Compound  Symmetry  Case  Theory  Remark  Result
tetragonal PtPd3Mn4  P4/mmm  -  DFT-LDA  not the ground state  electronic density of states near the Fermi level (within about 0.2 eV) 0.493 states/eV per atom; largest local magnetic moment (spin contribution) 3.892 Bohr magnetons
orthorhombic As2ZrO5  Cmc21  -  optB86b-vdW  doubtful: it includes the strain energy of another functional's geometry  enthalpy of formation -2.1 eV atom⁻¹
orthorhombic Bi3Sn  Pmm2  -  MACE-MPA-0 (machine-learned potential)  doubtful: it relaxed to a cell whose proportions differ from the given one's by over 8%  V/N 34 Å3/atom
SnSi7  I-42m  -  GGA-PBEsol  -  V/N 21 Å3/atom
AsTaO4  Pnc2  -  GGA-PBEsol  -  V/N 12 Å3/atom
BiPO2F6  P-1  on the lattice of SbPO2F6  rVV10  -  lowest q = 0 optical phonon frequency ν_opt (minus sign if imaginary) 30.05 cm^-1
cubic Y3CuN  Pm-3m  -  PET-MAD-S 1.6 (machine-learned potential)  without LO-TO splitting  highest phonon wavenumber at q = 0 (without LO–TO splitting) 403 cm^-1
monoclinic GaNaAs  C2/m  -  BLYP+D3(BJ)  without LO-TO splitting  highest phonon wavenumber at q = 0 (without LO–TO splitting) 279 cm^-1